Calculated properties

Q: What does r²SCAN give for N on O's site in amorphous In-Zn oxide (In:Zn = 1:3) (at an O site originally bonded to Zn at 1.95 Å, Zn at 1.99 Å, Zn at 2.04 Å, In at 2.08 Å) (remark: a learned potential made the glass; not checked against measurements, and a related check on crystals missed; a single hole may be bound too weakly; one site in one model; may include the glass's own relaxation)?
A: The effective electron–electron correlation energy U is 0.07 eV.

Task: estimate the B2GP-PLYP-D3(BJ)//ωB97X-D3(BJ) result for the gas-phase dissociation SiHEt3 → SiEt3 + H (remark: not checked against measurements).
Answer: BDE(0 K) 3.91 eV

Q: What does r2SCAN + spin-orbit coupling give for 4H-elemental silver in P6$_{3}$/mmc, hexagonal (r2SCAN-relaxed structure)?
A: The average carrier speed at the Fermi level is 14.7 ×10⁵ m/s.

Q: What does transition-state theory on r2SCAN+rVV10 give for the reaction MoCl5 → MoCl4* + Cl* at a full inhibitor layer of butylphosphonic acid (bound by BuPO3H2 → PC4H10O3* + ½ H2; 5.7 per nm²) on bare ruthenium(0001) (1.57 nm² periodic slab, gas held at 10 Pa) (remark: not checked against measurements; each molecule is taken to wait as the bound ion; from a constrained structure, not a true saddle; the adsorbed precursor is ionized, so this holds only at about one per cell; the inhibitors move aside, over an unknown barrier; the reference layer relaxed to a lower form; with estimated vibrations)?
A: The log10 of the prefactor of the reaction from the adsorbed state in s⁻¹ at 400 °C is 11.4 and the lg(k/s⁻¹) for the reaction starting from the adsorbed state, 400 °C is -30.3.

Task: estimate the ωB97M-V//ωB97X-D3(BJ) result for the gas-phase dissociation ZnCl(OAc)⁺ (rearranged) → Zn(OAc) + Cl⁺ (remark: not checked against measurements).
Answer: D(0 K) 7.15 eV

Task: estimate the CCSD(T)//PBE0-D3(BJ) result for the gas-phase reaction Sn(OMe)4 + HF → SnF(OMe)3 + MeOH (remark: not checked against measurements; the saddle lies below the separated products; the reactants first form a complex; the barrier from the reactants' complex may be much higher).
Answer: single-step enthalpy of the transition state relative to separated reactants at 298 K -30.5 kJ mol⁻¹

Task: estimate the PBE0-D3(BJ)/SMD//B3LYP-D4 result for the aqueous oxidation of the Si-H bond of SiH-H on an edge of a ten-atom cage cut from silicon and capped with H, as on a (100) face (a cluster model of silicon) by H2O2 (1 M etchant, +3 explicit H2O, multi-step oxidation) (remark: this method missed its lab check; the change with temperature is unreliable).
Answer: log₁₀(k$_{TST}$/s⁻¹) per bond (80 °C, [etchant] = 1 M) -6.9

Task: estimate the LC-ωPBE-D3(BJ)/SMD//B3LYP-D4 result for the aqueous Si etch reaction in which water assisted by NH2(CH2)2NH2 splits the Si-Si bond of the model cluster Si(SiH$_{3}$)$_{2}$(OH)-SiH$_{3}$ (explicit solvation by 3 further H2O, 1 mol dm⁻³ etchant, by an associative mechanism) (remark: this method missed its lab check).
Answer: effective activation Gibbs energy at 25 °C (maximum rise above the lowest preceding minimum, reactants included) 47.1 kJ mol⁻¹ and log₁₀(k$_{TST}$/s⁻¹) per bond (25 °C, [etchant] = 1 M) 4.5

Task: estimate the r2SCAN + T-matrix result for Hf$_{B}$ in cubic boron phosphide (q = +1, with off-site relaxation of the hafnium atom) (remark: not checked against measurements).
Answer: ν$_{res}$ for phonon scattering 2.8 THz

Task: estimate the CCSD(T)//ωB97X-D3(BJ) result for the gas-phase dissociation (SiH2O)3 → H5O3Si3 (SMILES O1[SiH]O[SiH2]O[SiH2]1) + H (parent molecule: cyclotrisiloxane) (remark: not checked against measurements).
Answer: BDE(0 K) 4.05 eV

Task: estimate the r2SCAN-D4//ωB97X-D3(BJ) result for the gas-phase dissociative electron attachment e⁻ + TiH(NHMe)3 → TiH(NHMe)2 + NHMe⁻ (remark: not checked against measurements).
Answer: thermochemical reaction threshold ΔE(0 K) 3.37 eV

Q: What does r²SCAN give for Cu substituting for Al at the metastable form of the Σ5 (310)[001] symmetric tilt grain boundary in θ-CuAl2 (substituting for Al 2.8 Å from the boundary plane, one antisite atom per 0.91 nm²) (remark: not checked against measurements)?
A: The E$_{seg}$ relative to a substitutional site in bulk CuAl$_{2}$ (negative if bound) is -0.33 eV.

Q: What does ωB97M-V//ωB97X-D3(BJ) give for the gas-phase dissociation Ta(O)Me⁺ → TaO⁺ + CH3 (remark: not checked against measurements)?
A: The D(0 K) is 3.31 eV.

Q: What does r²SCAN give for h-BN-like Al$_{0.75}$Sc$_{0.25}$N with 12.5% Gd substitution on the cation sublattice, layers constrained to be planar (relaxed lattice parameters and positions (zero stress), one Al$_{30}$Sc$_{12}$Gd$_{6}$N$_{48}$ SQS, no configurational averaging) (remark: not checked against measurements)?
A: The energy relative to the wurtzite-type (B4) structure is 144.5 meV per formula unit.

Q: What does HSE06 on r2SCAN geometries give for an O atom (neighbours Zn at 1.97 Å (which has 4 O), Zn at 2.04 Å (4 O), In at 2.13 Å (4 O), In at 2.27 Å (6 O); 2.62 Å from the defect) at an O vacancy holding one H (charge +1; as H on metal; the missing O was bonded to 1 In, 1 Ga and 1 Zn; nearest metals Ga at 1.8 Å, In at 2.0 Å, Zn at 2.8 Å, In at 3.4 Å and Zn at 3.7 Å) in amorphous In-Ga-Zn-O (In:Ga:Zn = 5:1:6) (remark: such values missed their lab check; a learned potential made the glass)?
A: The ¹⁷O NMR quadrupolar coupling parameter C_Q is 2.86 MHz and the asymmetry η$_{Q}$ of the quadrupole coupling tensor is 0.68.

Q: What does r2SCAN+rVV10 give for a vacancy of Mo in free-standing monolayer 2H-MoTe2?
A: The favoured charge state q for E$_{F}$ in the middle of the gap is 0.00 e.

Q: What does RPA+rSE@PBEsol//r2SCAN+rVV10 give for AlCl3 on the aminated (001) surface of monoclinic HfO2, carrying 3.8 bridging NH2 and 3.8 bridging OH groups per nm² (0.95 intact molecules per nm²) (remark: not checked against measurements; counts from the monomer, though the vapour can be largely dimers; the surface is metastable, as it has a lower form)?
A: The adsorption energy, defined as E(adsorbate/surface) − E(surface) − E(free adsorbate) is -2.49 eV.

Q: What does r2SCAN+rVV10 give for the reaction Mo(MeCp)(CO)2(NO) → Mo(MeCp)(CO)(NO)* + CO (Mo(MeCp)(CO)2(NO) = dicarbonyl(methylcyclopentadienyl)(nitrosyl)molybdenum) on TiN(111), with a full layer of O in the places of the next N, and H on one O in three (0.93 nm² cell)?
A: The d_Mo-O (new bond, product state) is 2.23 Å.

Task: estimate the r2SCAN+rVV10 result for a wurtzite-structured Al$_{0.67}$Sc$_{0.33}$N(0001) thin film with titanium-terminated TiB$_{2}$(0001) top and bottom electrodes shorted together (8 cation planes thick, ordered alloy with zigzag chains of the rarer cation, AlB2-type TiB2 strained to fit the film, abrupt single-domain model, planes counted from the interface that the polarization points away from) (remark: not checked against measurements; the electrode is strained by up to 6.8%).
Answer: average Bader charge of the cations in cation plane 7 2.22 e and average Bader charge of the cations in cation plane 8 1.68 e

Q: What does rev-vdW-DF2 give for C$_{2}$H$_{2}$ adsorbed on Ni-terminated δ-Ni$_{2}$Si(100) (axes b < a < c) (remark: this method missed its lab check on binding energies)?
A: The Gibbs adsorption energy within the harmonic approximation at 200 °C and 10 Pa is -0.81 eV, the Gibbs adsorption energy within the harmonic approximation at 300 °C and 10 Pa is -0.55 eV and the Gibbs adsorption energy within the harmonic approximation at 400 °C and 10 Pa is -0.29 eV.

Q: What does CCSD(T)//ωB97X-D3(BJ) give for the gas-phase dissociative ionization e⁻ + SeO2(OH)2 → SeO2(OH) + OH⁺ + 2 e⁻ (remark: not checked against measurements)?
A: The thermochemical reaction threshold ΔE(0 K) is 15.87 eV.

Q: What does one-shot HSE06 on r2SCAN+rVV10 orbitals and geometries give for a free-standing SnO$_{2}$(101) thin film (rutile, P42/mnm, 6 cation layers) (3 HF adsorbed on each surface per 27 Å² cell) (remark: not checked against measurements; some molecules are loosely bound and turn easily; sensitive to the arrangement of H; a one-shot gap may be too wide; the k-mesh can miss a band edge)?
A: The electron affinity from the bulk CBM, averaged over both surfaces is 6.86 eV.

Q: What does rev-vdW-DF2 give for SiHF$_{3}$(a) → SiF$_{3}$(a) + H(a) on the Si-terminated (111) face of TiSi$_{2}$, Strukturbericht C54 (remark: this method missed its lab check; DFT didn't follow the whole path)?
A: The E$_{TS}$ relative to the gas-phase reactant is 0.03 eV.

Q: What does a collision-limit estimate on ωB97M(2)//PBE0-D3(BJ) give for the gas-phase reaction TeH(OEt) → TeH + OEt (remark: not checked against measurements; spin-orbit coupling is treated only roughly)?
A: The log10(k∞,max/s⁻¹) at 200 °C is -5.0, the log10(k∞,max/s⁻¹) at 300 °C is -1.0 and the log10(k∞,max/s⁻¹) at 400 °C is 1.8.